CsKNa2Te2 [P4mm, tetragonal], neutral interstitial Ne atom, cell size N_atoms = 24 by r2SCAN -> maximum host-atom displacement Δr_max 0.087 Å